Computed values

Formula; Case; Method; Remark; Result
Mg in place of Ga paired with O in place of N at the 180° domain wall on (10-10) in wurtzite GaN; the zigzag inversion boundary IDB*, charge 0, defect at (0.333, 0.667, 0) and (-0.333, 0.333, 0) of the non-polar parent's cell, one defect per 99 Å² of wall, wall moving held flat; r²SCAN on r²SCAN+rVV10 geometries; not checked against measurements; "highest overall climb for the wall to pass the defect (easier direction) 3.713 eV; highest overall climb for the wall to pass the defect (harder direction) 3.732 eV; barrier for the same area of wall without the defect 3.418 eV"
yttrium replacing hafnium paired with a vacancy of oxygen at the 180-degree domain wall on (010) in polar orthorhombic (Pca21) Hf₀.₅Zr₀.₅O₂; for a complex in the +1 charge state at (0, 0, 0) and (-0.25, -0.25, -0.25) of the nonpolar parent cell, one per 53 Å² of wall, 3-fold oxygen site, cation layers alternating along c, tetragonal distortion inverted, polar layers in registry, Pbca-like wall advancing as O moves through the cation plane; HSE06 on r²SCAN+rVV10 geometries; "not checked against measurements; a lower path may be missing; a well on the path isn't counted; uncorrected for its images' field, which can attract the wall"; "highest overall climb for the wall to pass the defect (easier direction) 0.965 eV; highest overall climb for the wall to pass the defect (harder direction) 1.670 eV"
aluminum replacing zirconium paired with a vacancy of oxygen at the 180-degree domain wall on (100) in polar orthorhombic (Pca21) ZrO₂; tetragonal mode preserved across the wall, polar layers in registry, charge state +1, defect pair at (0, 0, 0) and (0.25, -0.25, 0.25) in the nonpolar parent cell, 3-fold coordinated O site, one pair per 51 Å² of wall, wall motion with O remaining inside its cation tetrahedron; r²SCAN+rVV10; "not checked against measurements; the defect partly reverses its neighbours; the wall slides freely from some places; the fixed cell favours places midway through a step; depends on the cell's width; only estimated from the clean wall's barrier; uncorrected for its images' field, which can attract the wall"; "highest overall climb for the wall to pass the defect (easier direction) 0.392 eV; highest overall climb for the wall to pass the defect (harder direction) 0.676 eV"
Y in place of Hf paired with a vacancy of O at the 180° domain wall on (100) in polar orthorhombic (Pca21) HfO2; with the tetragonal pattern reversed and the polar layers in register, charge +1, defect at (0, 0, 0) and (0.25, -0.25, -0.25) of the non-polar parent's cell, 3-fold O site, one defect per 51 Å² of wall, wall moving with oxygen crossing the cation plane; HSE06 on r²SCAN+rVV10 geometries; "not checked against measurements; the defect changes its form as the wall passes; a layer can be half reversed, so the wall's places are only nominal; the wall slides freely from some places; uncorrected for its images' field, which can attract the wall"; "highest overall climb for the wall to pass the defect (easier direction) 1.214 eV; highest overall climb for the wall to pass the defect (harder direction) 1.379 eV"
proton bound to O at the head-to-tail 90° domain wall on (101) in tetragonal PbTiO3; defect of charge +1 located at (0.5, 0, 0.5) in the paraelectric parent cell, one per 89 Å² of wall area; r²SCAN on r²SCAN+rVV10 geometries; "not checked against measurements; the periodic cell distorts the wall's potential step; uncorrected for its images' field, which can attract the wall; a lower bound"; "highest overall climb for the wall to pass the defect (easier direction) 0.160 eV; highest overall climb for the wall to pass the defect (harder direction) 0.179 eV"
N in place of O at the 180° domain wall on (010) in polar orthorhombic (Pca21) Hf0.5Zr0.5O2; with the tetragonal pattern kept and the polar layers in register, cations ordered in planes that alternate along c, charge -1, defect at (0.25, 0.75, 0.25) of the non-polar parent's cell, 3-fold O site, one defect per 53 Å² of wall, wall moving with oxygen staying in its cation tetrahedron; HSE06 on r²SCAN+rVV10 geometries; "not checked against measurements; the wall slides freely from some places; uncorrected for its images' field, which can attract the wall"; "highest overall climb for the wall to pass the defect (easier direction) 0.394 eV; highest overall climb for the wall to pass the defect (harder direction) 0.420 eV"
K substituting for Pb at the head-to-tail 90° (101) domain wall in tetragonal PbTiO₃; defect of charge -1 located at (0, 0, 0) in the paraelectric parent cell, one per 89 Å² of wall area; r²SCAN on r²SCAN+rVV10 geometries; "not checked against measurements; the periodic cell distorts the wall's potential step; uncorrected for its images' field, which can attract the wall; a lower bound"; "highest overall climb for the wall to pass the defect (easier direction) 0.131 eV; highest overall climb for the wall to pass the defect (harder direction) 0.188 eV"
Mn substituting for Ti at the head-to-tail 90° (101) domain wall in tetragonal PbTiO₃; defect of charge 0 located at (0.5, 0.5, 0.5) in the paraelectric parent cell, one per 89 Å² of wall area; r²SCAN+rVV10; "not checked against measurements; a lower bound"; "highest overall climb for the wall to pass the defect (easier direction) 0.115 eV; highest overall climb for the wall to pass the defect (harder direction) 0.144 eV; barrier for the same area of wall without the defect 0.043 eV"
complex of one aluminum vacancy and one oxygen atom substituting for nitrogen at the (213̄0)-oriented 180° domain wall of wurtzite AlN; IDB* with kinks 2.5 u.c. apart, migration step = shift of the existing kinks, q = -2, r_1 = (0.333, 0.667, 0), r_2 = (0.333, 0.667, -0.5) (fractional, nonpolar parent cell), A_wall = 82 Å² per defect; LDA on r²SCAN+rVV10 geometries; "not checked against measurements; the defect partly reverses its neighbours; a well on the path isn't counted; uncorrected for its images' field, which can attract the wall"; "highest overall climb for the wall to pass the defect (easier direction) 1.388 eV; highest overall climb for the wall to pass the defect (harder direction) 2.130 eV"
O vacancy at the 180° domain boundary on the (010) plane in polar Pca2₁ HfO₂; with the tetragonal pattern kept and the polar layers in register, at -1% biaxial strain across the polar axis, charge +2, defect at (0.25, 0.75, 0.25) of the non-polar parent's cell, 3-fold O site, one defect per 53 Å² of wall, wall moving with oxygen staying in its cation tetrahedron; LDA on r²SCAN+rVV10 geometries; "not checked against measurements; the wall slides freely from some places; uncorrected for its images' field, which can attract the wall"; "highest overall climb for the wall to pass the defect (easier direction) 0.829 eV; highest overall climb for the wall to pass the defect (harder direction) 0.852 eV"
Zr substituting for Ti at the head-to-tail 90° (101) domain wall in tetragonal PbTiO₃; defect of charge 0 located at (0.5, 0.5, 0.5) in the paraelectric parent cell, one per 89 Å² of wall area; PBEsol on r²SCAN+rVV10 geometries; "not checked against measurements; a lower bound"; "highest overall climb for the wall to pass the defect (easier direction) 0.161 eV; highest overall climb for the wall to pass the defect (harder direction) 0.163 eV; barrier for the same area of wall without the defect 0.047 eV"
substitutional Si on the Hf site at the 90° head-to-tail (011) domain wall of orthorhombic Pca2_1 HfO₂; b–c twin boundary via (a,c,b), defect with q = 0 at (0, 0, 0) in nonpolar parent coordinates, areal defect density 1/(74 Å²), boundary migrates with O remaining in the same cation tetrahedron; PBEsol on r²SCAN+rVV10 geometries; "not checked against measurements; the wall slides freely from some places; only estimated from the clean wall's barrier"; "highest overall climb for the wall to pass the defect (easier direction) 0.562 eV; highest overall climb for the wall to pass the defect (harder direction) 0.563 eV"